DFT results

When YAlO3 (Imma, No. 74) is calculated with PBEsol, the mh* (harmonic average over directions) is 0.972 m0, the G_Hill is 104.2 GPa, the polycrystalline Young's modulus (Hill) is 266.4 GPa and the relative energy vs. the R-3c polymorph is -2.19 meV atom⁻¹.